r2SCAN on HSE06 geometries run on wurtzite zinc(II) oxide (P6₃mc), Au atom occupying a Zn lattice site, charge +2, spin 1/2, about Cs symmetry, nucleus: O with 4 Zn at 1.94 to 1.98 Å, 3.09 Å from the atom with the most spin, mean of 2 alike (remark: in a test radical the isotropic part was over 25% off the all-electron value) finished: isotropic ¹⁷O hyperfine constant A_iso = -5.96 MHz, ¹⁷O anisotropic HFCC A_aniso (A∥ = A_iso + 2A_aniso) = -6.59 MHz
DD-PBE0 on HSE06 geometries run on α-quartz SiO2 (P3221), interstitial Ag, charge 0, spin 1/2, about C2 symmetry, nucleus: O with 2 Si at 1.62 Å, 4.57 Å from the atom with the most spin, mean of 2 alike (remark: this charge is never the stable one) finished: isotropic ¹⁷O hyperfine constant A_iso = -4.58 MHz, ¹⁷O anisotropic HFCC A_aniso (A∥ = A_iso + 2A_aniso) = -0.98 MHz, ¹⁷O CQ = -4.89 MHz, N↑ − N↓ in the atom's Voronoi cell = 0.006 electrons
HSE06 hybrid DFT run on corundum (aluminum oxide), O interstitial, charge +2, spin 1, about C1 symmetry, nucleus: O with 4 Al at 1.87 to 2.02 Å, 2.19 Å from the atom with the most spin (remark: a lower, rearranged state exists; the ground state is unsure) finished: isotropic ¹⁷O hyperfine constant A_iso = -14.3 MHz, ¹⁷O anisotropic HFCC A_aniso (A∥ = A_iso + 2A_aniso) = -15.5 MHz, ¹⁷O CQ = -1.16 MHz, asymmetry parameter of the electric-field-gradient (EFG) tensor = 0.72, N↑ − N↓ in the atom's Voronoi cell = 0.176 electrons, s-projected spin magnetization within the atom's PAW sphere = 0.005 electrons
DD-PBE0 on HSE06 geometries run on monoclinic HfO2 (P21/c), vacancy of Hf next to a vacancy of O, charge -1, spin 1/2, on the O site with 3 Hf at a mean 2.08 Å, about C1 symmetry, nucleus: O with 2 Hf at 1.93 to 1.98 Å, 2.79 Å from the atom with the most spin (remark: this charge is never the stable one) finished: isotropic ¹⁷O hyperfine constant A_iso = -9.85 MHz, ¹⁷O anisotropic HFCC A_aniso (A∥ = A_iso + 2A_aniso) = -5.95 MHz, ¹⁷O CQ = 1.28 MHz, N↑ − N↓ in the atom's Voronoi cell = 0.033 electrons
HSE06 hybrid DFT run on β-gallium(III) oxide, Ga vacancy defect adjacent to a Ge atom occupying a Ga lattice site, charge 0, spin 1, on the Ga site with 4 O at a mean 1.84 Å and the Ga site with 4 O at a mean 1.84 Å, about C2h symmetry, nucleus: O with 4 Ga at 1.88 to 2.10 Å, 2.74 Å from the atom with the most spin, mean of 4 alike finished: isotropic ¹⁷O hyperfine constant A_iso = -2.17 MHz, ¹⁷O anisotropic HFCC A_aniso (A∥ = A_iso + 2A_aniso) = -2.35 MHz, ¹⁷O CQ = -2.32 MHz, asymmetry parameter of the electric-field-gradient (EFG) tensor = 0.39, N↑ − N↓ in the atom's Voronoi cell = 0.024 electrons, s-projected spin magnetization within the atom's PAW sphere = 0.001 electrons